Calculated properties

Crystal & Case & Method & Remark & Decades of uptake selectivity, oxidised Cu over SiOCH, at 150 °C & Decades of uptake selectivity, oxidised Cu over SiOCH, at 250 °C & Decades of uptake selectivity, oxidised Cu over SiOCH, at 350 °C \\
\hline
native copper oxide, modeled as Cu$_{2}$O(100) with 5.6 bridging OH groups per nm², versus SiOCH, modeled as methylated amorphous SiO$_{2}$ with 2.8 Si-CH$_{3}$ and 1.4 OH groups per nm² & initial uptake of bis(ethylcyclopentadienyl)ruthenium after the inhibitor butylphosphonic acid (100 Pa; a full layer wherever it stays), precursor at 10 Pa & transition-state theory on HSE06-D3(BJ)//r2SCAN+rVV10 (no better than guessing on published processes) & r2SCAN+rVV10 missed its lab check on sticking probabilities; first steps on ideal surfaces, not a film's selectivity; one patch of a glass that a learned potential made; the slab may have a lower form; this approach missed its lab check on selectivity; uptake on oxidised Cu is rough & -81.3 & -65.6 & -55.0 \\